| formula | system | method | remark | result |
|---|---|---|---|---|
| B-O bond breaking by aqueous HF etchant in a B(OH)2-OSi(OH)3 cluster model of BSG (borosilicate glass) | 6 further explicit waters, etchant at 1 mol/L, associative path | PBE0-D3(BJ)/SMD//B3LYP-D4 | this method missed its lab check; the change with temperature is unreliable | decadic logarithm of the Eyring–Polanyi rate per bond in s⁻¹ at 80 °C with etchant at 1 mol dm⁻³ 4.6 |
| aqueous-phase scission of the silicon–oxygen bond in Si(OSiH3)F2-OSiH3 (a molecular model for SiO2) by the HF2⁻ ion | 2 further explicit waters, etchant at 1 mol/L, associative path | DLPNO-CCSD(T)/CBS//B3LYP-D4 plus ωB97M-V/SMD solvation | this method missed its lab check; the change with temperature is unreliable | decadic logarithm of the Eyring–Polanyi rate per bond in s⁻¹ at 80 °C with etchant at 1 mol dm⁻³ 5.0 |
| aqueous-phase Si–H scission by OH⁻ in the Si(SiH3)2(OH)-H cluster model of Si | 3 further explicit waters, etchant at 1 mol/L, associative path | r2SCAN-D4/SMD//B3LYP-D4 | this method missed its lab check; the change with temperature is unreliable; rough, as its top isn't a saddle | decadic logarithm of the Eyring–Polanyi rate per bond in s⁻¹ at 80 °C with etchant at 1 mol dm⁻³ 5.1 |
| Si-O hydrolysis of SiF3-OAl(OH)2(H2O)(aq) by H2O (Al silicate cluster) | 3 further explicit waters, in pure water, associative path | ωB97M-V/C-PCM//B3LYP-D4 | this method missed its lab check; the change with temperature is unreliable; the metal has fewer neighbors than in many solids, so may react far more easily than its film; the metal may hold too few waters; forms with a further bridge, which can be much lower, were left out | log10 k (Eyring, per bond, k in s⁻¹, 80 °C, pure water) 7.1; log10 k (Eyring, per bond, k in s⁻¹, 160 °C, pure water) 7.7 |
| germanium-silicon bond oxidation by an aqueous etchant of H2O2 plus HCl in the Ge(OH)3-SiH3 cluster used to model SiGe | 3 further explicit waters, etchant at 1 mol/L, its parts already together, multistep oxidation | ωB97M-V/C-PCM//B3LYP-D4 | this method missed its lab check; the change with temperature is unreliable; ωB97M-V's barriers for Ge and SiGe are far above those from measured etch rates | log10(k_Eyring/s⁻¹) per bond at 80 °C with 1 mol/L pre-associated etchant -0.7 |
| aqueous cleavage of the Ge-Ge bond of Ge(OH)2-Ge on an edge of a ten-atom cage cut from germanium and capped with H, as on a (100) face (a cluster model of germanium) by OH⁻ | 3 further explicit waters, etchant at 1 mol/L, associative path | r2SCAN-D4/SMD//B3LYP-D4 | this method missed its lab check; the change with temperature is unreliable; ωB97M-V's barriers for Ge and SiGe are far above those from measured etch rates | decadic logarithm of the Eyring–Polanyi rate per bond in s⁻¹ at 80 °C with etchant at 1 mol dm⁻³ 2.5 |
| attack of aqueous F⁻, accompanied by NH4⁺, on SiCN (modeled by the Si(CH3)3-NHSiH3 cluster) with rupture of the Si–N bond | 3 further explicit waters, etchant at 1 mol/L, its parts already together, associative path | r2SCAN-D4/SMD//B3LYP-D4 | this method missed its lab check; the change with temperature is unreliable; ωB97M-V's Si-N barriers are far below those from measured etch rates | log10(k_Eyring/s⁻¹) per bond at 80 °C with 1 mol/L pre-associated etchant 0.5 |
| breaking of the Si-N bond in a cluster model of SiCN, SiF3-NHSi(CH3)3, on reaction with HF in the aqueous phase | 3 further explicit waters, etchant at 1 mol/L, associative path | ωB97M-V/C-PCM//B3LYP-D4 | this method missed its lab check; the change with temperature is unreliable; ωB97M-V's Si-N barriers are far below those from measured etch rates | decadic logarithm of the Eyring–Polanyi rate per bond in s⁻¹ at 80 °C with etchant at 1 mol dm⁻³ 1.5 |